DFT results

Within ωB97M-V//ωB97X-D3(BJ), gaseous BMe2(acac) (name: (acetylacetonato)dimethylborane) is found to have a C 2p contribution to the hole orbital after ionisation without geometry relaxation of 57 %, an O 2p contribution to the hole orbital after ionisation without geometry relaxation of 32 % and an rms radius of the hole orbital for vertical ionization of 2.0 angstrom. Within ωB97M-V//ωB97X-D3(BJ), gaseous NbPhCl4 (name: tetrachloro(phenyl)niobium) is found to have a C 2p contribution to the hole orbital after ionisation without geometry relaxation of 87 %, a Cl 3p contribution to the hole orbital after ionisation without geometry relaxation of 11 % and an rms radius of the hole orbital for vertical ionization of 2.1 angstrom.